{"formula": "PSi", "case": "neutral silicon on the phosphorus site (site 3 of 3) in a sheet, P-rich case, periodic cell with 36 atoms", "xc": "r²SCAN", "defect formation enthalpy ΔHf [eV]": 2.2}
{"formula": "chalcopyrite MgSnAs2", "sg": "I-42d", "case": "neutral As interstitial, 32-atom cell, from the pure elements", "xc": "PBEsol", "remark": "doubtful", "defect formation enthalpy ΔHf [eV]": 1.7}
{"formula": "beta-Ga2Se3", "sg": "Cc", "case": "neutral Ga interstitial, 30-atom cell, Se-rich", "xc": "PET-OMat-S (machine-learned potential)", "defect formation enthalpy ΔHf [eV]": 2.8}
{"formula": "trigonal GeSi3Sn2", "sg": "P3m1, No. 156", "case": "neutral germanium vacancy, relative to the pure elements, supercell of 24 atoms", "xc": "PBE", "defect formation enthalpy ΔHf [eV]": 1.6}
{"formula": "Mo2RuN3", "sg": "Cc", "case": "neutral N vacancy (next to 5 Mo and 1 Ru), 36-atom cell, from the pure elements", "xc": "SevenNet-0 (machine-learned potential)", "defect formation enthalpy ΔHf [eV]": 0.5}
{"formula": "Hf3ZrC4", "sg": "R-3m", "case": "neutral Hf vacancy (site 1 of 2), 32-atom cell, from the pure elements", "xc": "PW91", "remark": "doubtful: it includes the strain energy of another functional's geometry", "defect formation enthalpy ΔHf [eV]": 9.5}
{"formula": "SrSi2", "sg": "Pnma", "case": "neutral Sr vacancy (9-fold site), 24-atom cell, Si-rich", "xc": "PBE", "remark": "doubtful: it includes the strain energy of another functional's geometry", "defect formation enthalpy ΔHf [eV]": 2.9}
{"formula": "rhombohedral CuTa", "sg": "R-3m, No. 166", "case": "neutral hydrogen at an interstitial site, Cu-rich case, periodic cell with 32 atoms", "xc": "AM05", "remark": "doubtful: it includes the strain energy of another functional's geometry", "defect formation enthalpy ΔHf [eV]": -0.4}